r²SCAN+rVV10 run on film of P4132 Mo3Al2C(110) on Fm-3m Ag(110) finished: ideal work of separation (W_sep) = 2.70 J/m^2, minimum distance across the interface d_min = 2.57 Å, CPD = -0.00928 eV
r²SCAN+rVV10 run on film of Pnnm CaBr2(010) on P213 FeSi(100) finished: ideal work of separation (W_sep) = 0.762 J/m^2, minimum distance across the interface d_min = 2.43 Å, potential step due to the interface dipole = -0.0742 eV
DFT (r2SCAN) run on V/Si(111) metal-semiconductor junction finished: interface energy per unit area = -0.302 J/m^2
r²SCAN+rVV10 run on GaTe on PtTe2 finished: E_b = 12.8 meV/Å^2, van der Waals gap = 3.81 Å, interface dipole barrier = -0.114 eV
r²SCAN+rVV10 with HSE06 band edges run on Pbam Bi2Al4O9(010) on top of I-42d CuGaS2(101) finished: VBO (Bi2Al4O9 relative to CuGaS2) = -1.82 eV, CBO (Bi2Al4O9 relative to CuGaS2) = -0.149 eV
HSE06 + spin-orbit coupling run on junction between Zn0.5Mg0.5S0.4375Se0.1875Te0.375 and Zn0.5625Cd0.4375Se, strained to Zn0.5Mg0.5S0.4375Se0.1875Te0.375 (110) finished: CBO (Zn0.5625Cd0.4375Se relative to Zn0.5Mg0.5S0.4375Se0.1875Te0.375) = -0.710 eV, VBO (Zn0.5Mg0.5S0.4375Se0.1875Te0.375 relative to Zn0.5625Cd0.4375Se) = 0.0345 eV, theoretical bandgap of Zn0.5Mg0.5S0.4375Se0.1875Te0.375 = 2.48 eV, theoretical bandgap of Zn0.5625Cd0.4375Se = 1.80 eV
r²SCAN+rVV10 with HSE06 band edges run on P63/mmc WB2(10-12)/P63mc MgTe(10-10) (remark: this method failed a lab check: a barrier's change between two metals on one substrate) finished: n-type Schottky barrier height = 1.83 eV, p-type Schottky barrier height = 1.28 eV
r²SCAN+rVV10 run on film of P6/mmm YSi2(11-20) on Pca21 ZrO2(110), lattice match 3 finished: minimum distance across the interface d_min = 1.72 Å, potential step due to the interface dipole = 1.06 eV
DFT (r2SCAN) run on baddeleyite-type ScOF finished: net magnetization = 0.0 μ_B/atom
r²SCAN+rVV10 with HSE06 band edges run on Pm-3m FeCo(110) on F-43m ZnSe(110) (remark: this method failed a lab check: a barrier's change between two metals on one substrate) finished: n-type Schottky barrier height = 0.356 eV, p-type Schottky barrier height = 1.99 eV
r²SCAN+rVV10 with HSE06 band edges run on I4/mmm TiH2(101)/I41/amd GdVO4(110) (remark: this method failed a lab check: a barrier's change between two metals on one substrate; 4f levels left out) finished: n-type Schottky barrier height = 0.480 eV, p-type Schottky barrier height = 3.98 eV
r²SCAN+rVV10 with HSE06 band edges run on Im-3m K(100)/Fd-3m Ge(100), lattice match 3 (remark: this method failed a lab check: a barrier's change between two metals on one substrate) finished: n-type Schottky barrier height = 0.841 eV, p-type Schottky barrier height = -0.170 eV